Calculated properties

formula; space group; case; theory; remark; result
Al4B3As7; Imm2; -; r²SCAN; doubtful; mean electron effective mass 0.30 electron masses
Ir2Rh4Al3Ga3; Pmmm, #47; -; r²SCAN; -; "lattice constant a 2.997 Å; lattice constant b 5.981 Å; lattice constant c 8.994 Å; density 11.19 g/cm³; mean distance to the nearest neighbour 2.588 Å"
diyttrium carbide electride; -; [11-20], [0001] shear strain component = +3.38%; r²SCAN; -; "density of states within about 0.2 eV of the Fermi level 0.756 states/eV per atom; mean Fermi velocity 2.254 10⁵ m/s; energy relative to the unstrained cell 1.234 meV/atom; shear stress 0.498 GPa"
GdIn2; P6/mmm, #191; -; r²SCAN; -; net magnetic moment 2.4 μB per atom
Fe6Al2PN; C2/m, #12; -; HSE06; doubtful; volume 13 Å³ per atom
Co3RuNi4Si4; P-1, #2; -; r²SCAN; -; density of states within about 0.4 eV of the Fermi level 0.762 states/eV per atom
Hf2VS6; R-3, #148; (0001) plane strained biaxially by +1.5%; rev-vdW-DF2; -; "lattice constant a 6.154 Å; lattice constant c 17.05 Å; density 5.349 g/cm³; mean distance to the nearest neighbour 2.446 Å; shortest distance from V to its first shell of neighbours 2.420 Å; longest distance from V to its first shell of neighbours 2.420 Å"
CsVBr6; F-43m, #216; -; TASK; -; computed band gap 0.9 eV